Calculated properties

HSEsol run on ZnPdMg3 (C2/m), (110) facet, 8.7 Å film finished: computed E_gap = 0.0 eV
SG4 run on LaHfAu2Ga2 (P-6m2), (11-20) surface, 8.9 Å film finished: computed E_gap = 0.0 eV
HSE run on RuTaO4 (I41md), (110) facet, 9.6 Å film finished: computed E_gap = 1.1 eV
HSE run on Sc6TeO12 (R-3), (11-20) facet, 9.2 Å film finished: computed E_gap = 4.7 eV